DFT results

amorphous Al2O3 on InGaSb2
functional: dielectric-dependent PBE0
remark: a learned potential made the glass; this method failed its lab check
calculated insulator gap: 7.250 eV

film of a-Nb0.9Al0.1O2.4 on GaN
functional: dielectric-dependent PBE0
remark: a learned potential made the glass
calculated insulator gap: 5.352 eV

amorphous Si0.7Hf0.3O2 on Si
functional: dielectric-dependent PBE0
remark: a learned potential made the glass; this method failed its lab check
calculated insulator gap: 8.446 eV

amorphous B0.8Hf0.2O1.6 on 4H-SiC
functional: dielectric-dependent PBE0
remark: a learned potential made the glass
calculated insulator gap: 9.036 eV

film of a-Hf0.9Al0.1O1.95 on Ge
functional: dielectric-dependent PBE0
remark: a learned potential made the glass; this method failed its lab check
calculated insulator gap: 6.067 eV

film of a-Pr0.8Zr0.2O1.6 on 4H-SiC
functional: dielectric-dependent PBE0
remark: a learned potential made the glass; 4f levels left out
calculated insulator gap: 5.172 eV

amorphous Ti0.8Hf0.2O2 on InP
functional: dielectric-dependent PBE0
remark: a learned potential made the glass; this method failed its lab check
calculated insulator gap: 4.806 eV

film of a-Sr0.8Al0.2O1.1 on Si3Ge
functional: dielectric-dependent PBE0
remark: a learned potential made the glass; this method failed its lab check
calculated insulator gap: 4.972 eV